Calculated properties

Task: estimate the PET-OMat-S (machine-learned potential) result for a 2D sheet of PbCl₂ (remark: without LO-TO splitting).
Answer: ω_max(Γ) 174 cm^-1

Task: estimate the DFT-PBEsol result for rhombohedral Nb₃Mo₃Al₂ in No. 155.
Answer: DOS within ~0.2 eV of E_F 0.940 states/eV per atom